Simulation summary

- L10 RhV: PBEsol density of electronic states g(E) within roughly 0.2 eV on either side of the Fermi level 1.075 states/eV per atom, average band velocity magnitude at E<sub>F</sub> 4.447 10⁵ m/s
- Pb<sub>5</sub>SSe<sub>2</sub>Te<sub>2</sub> [R3m]: MACE-MPA-0 (machine-learned potential) cell volume per atom 31.6 Å³ per atom